Simulation summary

With r²SCAN on HSE06 geometries, we obtain for As on Si's site next to P on Si's site in α-quartz SiO2 in P3221 (charge +1, spin 1/2, about C1 symmetry) (remark: this charge is never the stable one) a net spin on all the As atoms of 0.38 electrons, a net spin on all the O atoms of 0.60 electrons, a net spin on all the P atoms of 0.01 electrons and a net spin on all the Si atoms of 0.01 electrons.